Calculations on CaLaPt₄Sn₂ (#187) with DFT-r2SCAN yield a DOS(EF) (with SOC) of 0.54 per eV per atom.

With r2SCAN+rVV10, we obtain for CrO₃ (#14) a conduction-band effective mass of 2.20 m₀.

With DFT-r2SCAN, we obtain for WPt₆Cu (#123) a CIELAB lightness L* of 87, a CIELAB a* of 0.00, a CIELAB yellow-blue coordinate b* of 4 and a C* (CIELAB color) of 4.

Calculations on PdAgAuIn (I-4m2) with DFT-r2SCAN yield an elastic stiffness C11 of 152 GPa, an elastic stiffness C12 of 105 GPa, an elastic stiffness C13 of 127 GPa, an elastic stiffness C33 of 144 GPa, an elastic stiffness C44 of 51.6 GPa and an elastic stiffness C66 of 20.5 GPa.

Calculations on HfVFe₄ (#216) with DFT-r2SCAN yield a plasma frequency of 3.73 eV, a square root of the mean-square Fermi velocity of 3.00 ×10⁵ m/s, a resistivity–mean free path product (ρλ) of 12.1 ×10⁻¹⁶ Ω m² and a degree of transport spin polarisation of 39 %.

Calculations on Ni₁₂Cu₂Si₇ (#174) with DFT-r2SCAN yield a hyperbolic bandwidth of 0.00 eV and an average interband ε₂ between 800 and 2500 nm of 29.

Calculations on C17H14ClN3O4 (C2/c) with r2SCAN+rVV10 yield an energy above hull (E_hull) of 438 meV per atom, a crystal binding energy relative to isolated atoms of 4.94 eV/atom and a mass density of 1.59 g/cc.

With r2SCAN+rVV10, we obtain for PtAu3Bi6 (P21/c) a g(EF) of 0.41 per eV per atom.

With DFT-r2SCAN, we obtain for ScMgNi (#63) a wavelength at the reflectance minimum of 400 nm and a reflectance R(λ_dip) of 49 %.

Calculations on Ca₃Cu₂Ga₉ (#71) with DFT-r2SCAN yield an absorptive part of the interband relative permittivity at 3 eV of 18 and an absorptive part of the interband relative permittivity at 5 eV of 5.9.

With r2SCAN+U, we obtain for MnInCl2F (P4/mmm) an in-plane (ab) electron effective mass of 0.40 m₀ and an electron effective mass along c of 0.19 m₀.

Calculations on Ca₂Fe₃Sb(PO₄)₆ (#146) with r2SCAN+U yield an electron occupation of the 3p subshell per phosphorus atom of 1.0, a band center ε_3p − E_VBM of occupied P states of -5.25 eV, an electron occupation of the 2p subshell per oxygen atom of 5.1 and a band center ε_2p − E_VBM of occupied O states of -3.07 eV.

Calculations on Fe₆Co₅Ir (#71) with DFT-r2SCAN yield a maximum ρλ over the transport axes of 11.8 ×10⁻¹⁶ Ω m² and a degree of transport spin polarisation of 69 %.

With DFT-r2SCAN, we obtain for LaTiO₂N (#24) an electric field gradient Vzz at La of -7.86 ×10²¹ V/m², a La-site field-gradient asymmetry parameter of 0.95, an absolute value of the nuclear quadrupole coupling constant of lanthanum of 39.2 MHz, a highest NQR transition frequency for La of 7.58 MHz, an electric field gradient Vzz at Ti of 2.32 ×10²¹ V/m² and a Ti-site field-gradient asymmetry parameter of 0.80.

Calculations on SrRuO4F (C2/m) with DFT-r2SCAN yield a mass density of 3.72 g/cc.

With DFT-r2SCAN, we obtain for YbCdTiSbO₇ (#74) a NN Ti–O separation of 1.92 Å, a NN Sb–O separation of 1.96 Å, a NN Yb–O separation of 2.19 Å and a NN Cd–O separation of 2.22 Å.

With DFT-r2SCAN, we obtain for LaCu₂InSi (#129) a CIELAB lightness L* of 75, a CIELAB a* of -1, a CIELAB yellow-blue coordinate b* of 1 and a C* (CIELAB color) of 2.

Calculations on La₃Co₂Ga₉ (#71) with DFT-r2SCAN yield a mean atoms-in-molecules (AIM) charge on La of 1.36 e, a mean atoms-in-molecules (AIM) charge on Co of -0.26 e and a mean atoms-in-molecules (AIM) charge on Ga of -0.39 e.

Calculations on Tl₃LaNp₂S₆ (#12) with r2SCAN+rVV10 yield an electron occupation of the 6d subshell per neptunium atom of 1.9, an electron occupation of the 5f subshell per neptunium atom of 4.2, a band center ε_5f − E_VBM of occupied Np states of -0.48 eV, an electron occupation of the 3p subshell per sulfur atom of 4.6 and a band center ε_3p − E_VBM of occupied S states of -3.02 eV.

Calculations on CrCoIr₆ (#123) with DFT-r2SCAN yield a V/N of 13.7 Å^3/atom.

With DFT-HSE06, we obtain for RbSr₄(BO₃)₃ (#40) a theoretical lowest direct bandgap of 6.11 eV and a bandgap calculated with spin–orbit coupling (SOC) of 6.11 eV.

With r2SCAN+rVV10, we obtain for Cs₃RbNa₂Bi₂ (#156) a mean atoms-in-molecules (AIM) charge on Cs of 0.61 e, a mean atoms-in-molecules (AIM) charge on Rb of 0.68 e, a mean atoms-in-molecules (AIM) charge on Na of 0.74 e and a mean atoms-in-molecules (AIM) charge on Bi of -1.99 e.

Calculations on Zr₃InN (#2) with DFT-r2SCAN yield a ΔEf of -0.96 eV/atom.

Calculations on Ca₆Mg₇ (#166) with DFT-r2SCAN (remark: metallic, and in good metals electrons carry most of the heat) yield a Pugh's ratio B/G of 1.83, a vl of 5.30 km/s, a transverse acoustic velocity of 2.98 km/s, a vm of 3.31 km/s, a characteristic Debye temperature Θ of 314 K and a minimum lattice thermal conductivity κ_min of 0.63 W/(m K).

Calculations on CaMn₆P₄ (#187) with DFT-r2SCAN yield a g(EF) of 0.52 per eV per atom.

With DFT-HSE06, we obtain for FrInTe (#63) a theoretical Eg of 0.00 eV.

With DFT-r2SCAN, we obtain for Ca₅ScAg₆ (#65) a mean atoms-in-molecules (AIM) charge on Ca of 1.33 e, a mean atoms-in-molecules (AIM) charge on Sc of 1.49 e and a mean atoms-in-molecules (AIM) charge on Ag of -1.36 e.

Calculations on CsCdRhF₆ (#74) with DFT-r2SCAN yield a V/N of 17.6 Å^3/atom.

Calculations on Hf₂W₃Si₄ (#14) with DFT-r2SCAN yield a plasma frequency of 3.28 eV, a square root of the mean-square Fermi velocity of 3.50 ×10⁵ m/s, a resistivity–mean free path product (ρλ) of 17.0 ×10⁻¹⁶ Ω m², a smallest intraband plasma frequency of 2.99 eV, a largest principal value of ωp of 3.53 eV and a product of resistivity and electron mean free path along the most favourable axis of 15.3 ×10⁻¹⁶ Ω m².

Calculations on the 119Sn Mössbauer spectrum of Hf₂ZrSn (#123) with DFT-r2SCAN yield a δ(Sn) relative to CaSnO₃ or SnO₂ of 1.40 mm/s, a Sn quadrupole splitting of -0.12 mm/s, an electric field gradient Vzz at Sn of 1.46 ×10²¹ V/m² and a Sn-site field-gradient asymmetry parameter of 0.00.

Calculations on K3NaSn2O6 (C2/m) with DFT-r2SCAN yield a conduction-band effective mass of 0.38 m₀.

Calculations on TiCuP₂ (#129) with DFT-r2SCAN yield an absolute value of the nuclear quadrupole coupling constant of copper of 5.51 MHz and a highest NQR transition frequency for Cu of 2.75 MHz.